First-principles data

crystal & symmetry & case & theory & remark & result \\
\hline
diamond cubic silicon & Fd$\bar{3}$m, no. 227 & C interstitial defect neighboring a substitutional Ge impurity (C$_{\mathrm{i}}$–Ge$_{\mathrm{Si}}$), charge +1, Cs symmetry, local vibrational mode: the highest of 2 & HSE06 at r²SCAN's lattice & - & vibrational wavenumber in the harmonic approximation using a cell with 64 sites and a single k point 888 cm-1 \\
pristine Ru(0001) & - & band of the rock of CH2 bonded to C and S (mixed with the rock of CH3 bonded to C; one mode per cell) at the reacting site after the step EtSH → SEt* + H* (EtSH dissociates at a bond to H), 1.0 nm² per periodic cell & r²SCAN+rVV10 & such values missed their lab check in r2SCAN+rVV10; the product may have lower forms & harmonic frequency 760 cm-1; harmonic band position after H → D exchange 564 cm-1 \\
amorphous Si$_2$N$_2$O with 1.7 NH$_2$/nm², 3.4 OH/nm² and 3.4 NH/nm² & - & band of the N-H stretch of hydrogen-bonded NH bonded to two Si (the lower in wavenumber of 2 such; one mode per cell), 1.2 nm² per periodic cell & r²SCAN+rVV10 & such values missed their lab check in r2SCAN+rVV10; one small patch, and a learned potential made the glass & harmonic frequency 3402 cm-1; harmonic band position after H → D exchange 2490 cm-1 \\
(101)-oriented alpha-cristobalite SiO$_2$ with 4.9 Q3 Si-OH surface sites per nm² & - & band of the O-H stretch of weakly hydrogen-bonded OH bonded to Si (one mode per cell) at the reacting site before the step O-H* + Ru(EtCp)(dmpd) → O-Ru(EtCp)* + Hdmpd (dmpd = 2,4-dimethylpentadienyl), 1.6 nm² per periodic cell & rev-vdW-DF2 & such values missed their lab check in r2SCAN+rVV10 & harmonic frequency 3540 cm-1 \\
AlN(10-10), with one NH2 on each top Al and one H on each top N & - & band of the antisymmetric N-H stretch of weakly hydrogen-bonded NH2 bonded to Al (2 modes per cell) at the reacting site before the step N-H* + SiMe3(NMe2) → N-SiMe3* + HNMe2, 0.9 nm² cell & r²SCAN+rVV10 & - & intensity-weighted mean harmonic frequency 3556 cm-1; harmonic band position after H → D exchange 2614 cm-1 \\
m-zirconia & - & C replacing O neighboring C replacing O (C$_{\mathrm{O}}$–C$_{\mathrm{O}}$), charge +4, at a 3-fold site of O, C1 symmetry, local vibrational mode: the 2nd highest of 3 & r²SCAN & its lab check passed, but had no case like this & harmonic vibrational frequency 1056 cm-1; wavenumber ν̃ in the harmonic approximation with both defect C atoms labelled with C-13 instead of C-12 1026 cm-1 \\
hydroxylated (001) surface of monoclinic HfO$_2$ with 7.6 bridging OH groups per nm² & - & loss peak (mostly the O-H stretch of OH bonded to two Hf) in the infrared difference spectrum (after less before, reacting groups only, field normal to the surface, 20 cm-1 line width) of the step O-H* + HfCl4 → O-HfCl3* + HCl, 1.1 nm² per periodic cell & r²SCAN+rVV10 & such values missed their lab check in r2SCAN+rVV10; the product may have lower forms & harmonic frequency 3817 cm-1 \\
gaseous CoHF⁺ & - & triplet, cation of: fluorohydridocobalt & ωB97X-D3(BJ) & - & harmonic vibrational wavenumber (mode 1 of 3, in increasing order) 548 cm-1; harmonic vibrational wavenumber (mode 2 of 3, in increasing order) 774 cm-1; harmonic vibrational wavenumber (mode 3 of 3, in increasing order) 1572 cm-1 \\
zinc-blende gallium arsenide & F$\bar{4}$3m, no. 216 & H interstitial defect neighboring a H interstitial defect (H$_{\mathrm{i}}$–H$_{\mathrm{i}}$), charge 0, Cs but nearly D2d symmetry, local vibrational mode: the 4th highest of 4, mainly a rattling of the whole H2 molecule & r²SCAN & - & harmonic vibrational frequency 619 cm-1; ω$_{harm}$ (H → D at both defect H sites) 442 cm-1 \\
β-Si3N4(0001) with 6.0 NH2 and 6.0 NH per nm² & - & band of the Si-N stretch of NH2 bonded to Hf and Si (mixed with the motion of the slab's own bonds; one mode per cell) at the reacting site after the step N-H* + Hf(NEtMe)4 → N-Hf(NEtMe)3* + HNEtMe, 1.5 nm² cell & PBEsol & such values missed their lab check in r2SCAN+rVV10; the product may have lower forms & harmonic frequency 779 cm-1 \\
otherwise hydrogen-saturated 2×1 germanium (001) surface & - & band of the symmetric Ge-H stretch of GeH3 bonded to Ge (one mode per cell) at the reacting site before the step GeH3* → GeH* + H2(g) (at the two atoms of one dimer (Ge-GeH3 and Ge-H)), 2.6 nm² per periodic cell & r²SCAN+rVV10 & - & harmonic frequency 2119 cm-1; anharmonic frequency (Morse estimate) 2041 cm-1; harmonic band position after H → D exchange 1502 cm-1 \\
B1 magnesium oxide & - & H interstitial defect (H$_{\mathrm{i}}$), charge -1, Td symmetry, local vibrational mode: the only one, 3-fold degenerate & HSE06 at r²SCAN's lattice & - & harmonic vibrational frequency 1717 cm-1 \\
alpha-alumina & - & Hf replacing Al neighboring C replacing Al (Hf$_{\mathrm{Al}}$–C$_{\mathrm{Al}}$), charge +2, C3 symmetry, local vibrational mode: the 2nd highest of 2, mostly of atoms other than the defect's C & r²SCAN & its lab check passed, but had no case like this & harmonic vibrational frequency 1048 cm-1 \\
hydroxylated bixbyite In$_2$O$_3$(111) surface with 3.4 bridging OH/nm² & - & band of the rock of CH3 bonded to Si (mixed with the antisymmetric Si-C stretch of CH3 bonded to Si; the 2nd highest in wavenumber of 3 such; 2 modes per cell) at the reacting site after the step O-H* + SiMe3(NMe2) → O-SiMe3* + HNMe2, 1.8 nm² per periodic cell & r²SCAN+rVV10 & such values missed their lab check in r2SCAN+rVV10; noisy force constants; the product may have lower forms & intensity-weighted mean harmonic frequency 746 cm-1; harmonic band position after H → D exchange 611 cm-1 \\
gaseous C2F & - & name: fluoroethynyl radical & ωB97X-D3(BJ) & - & harmonic vibrational wavenumber (mode 1 of 3, in increasing order) 165 cm-1; harmonic vibrational wavenumber (mode 2 of 3, in increasing order) 1050 cm-1; harmonic vibrational wavenumber (mode 3 of 3, in increasing order) 2016 cm-1 \\
zinc-blende Si$_{0.5}$Ge$_{0.5}$ & - & B interstitial defect (B$_{\mathrm{i}}$), an ordered alloy, charge +1, C3v symmetry, local vibrational mode: the highest of 3 found about its light atoms & HSE06 at r²SCAN's lattice & the structure may be metastable in r2SCAN; further local modes may be missing & vibrational wavenumber in the harmonic approximation using a cell with 64 sites and a single k point 727 cm-1 \\
Co(0001), with a full layer of H in fcc hollows & - & band of the up-and-down vibration of H bonded to three Co (mixed with the in-plane vibration of H bonded to three Co; 16 modes per cell), 0.8 nm² per periodic cell & r²SCAN+rVV10 & such values missed their lab check in r2SCAN+rVV10 & intensity-weighted mean harmonic frequency 1185 cm-1; harmonic band position after H → D exchange 838 cm-1 \\
gaseous ClNO2⁻ & - & doublet, much stretched, anion of: nitryl chloride & ωB97X-D3(BJ) & - & harmonic vibrational wavenumber (mode 1 of 6, in increasing order) 121 cm-1; harmonic vibrational wavenumber (mode 2 of 6, in increasing order) 150 cm-1; harmonic vibrational wavenumber (mode 3 of 6, in increasing order) 178 cm-1; harmonic vibrational wavenumber (mode 4 of 6, in increasing order) 749 cm-1; harmonic vibrational wavenumber (mode 5 of 6, in increasing order) 1357 cm-1; harmonic vibrational wavenumber (mode 6 of 6, in increasing order) 1660 cm-1 \\
cubic yttrium oxide & Ia$\bar{3}$, no. 206 & vacant Y site neighboring Si replacing Y (Va$_{\mathrm{Y}}$–Si$_{\mathrm{Y}}$), charge -2, C1 symmetry, local vibrational mode: the 2nd highest of 4, mainly a stretch of O-Si & RPBE at r²SCAN's lattice & its lab check passed, but had no case like this & harmonic vibrational frequency 752 cm-1 \\
gaseous YCl2⁻ & - & singlet, anion of: yttrium dichloride & ωB97X-D3(BJ) & - & harmonic vibrational wavenumber (mode 3 of 4, in increasing order) 283 cm-1; harmonic vibrational wavenumber (mode 4 of 4, in increasing order) 333 cm-1 \\
gaseous YF3⁻ & - & doublet, anion of: yttrium trifluoride & ωB97X-D3(BJ) & - & harmonic vibrational wavenumber (mode 1 of 6, in increasing order) 132 cm-1; harmonic vibrational wavenumber (mode 2 of 6, in increasing order) 137 cm-1; harmonic vibrational wavenumber (mode 3 of 6, in increasing order) 139 cm-1; harmonic vibrational wavenumber (mode 4 of 6, in increasing order) 509 cm-1; harmonic vibrational wavenumber (mode 5 of 6, in increasing order) 510 cm-1; harmonic vibrational wavenumber (mode 6 of 6, in increasing order) 517 cm-1 \\